diamond cubic Si, S(Si)-Sn(Si) associate, charge 0, atom: S with 3 Si at 2.43 to 2.45 Å and 1 Sn at 2.63 Å, part of the defect / r2SCAN ΔSCF (remark: such values missed their lab check, which had only other elements; one k-point can split like atoms by about 0.3 eV) / initial-state contribution to the S 2p core-level shift relative to substitutional S on the Si site in charge state 0: -0.14 eV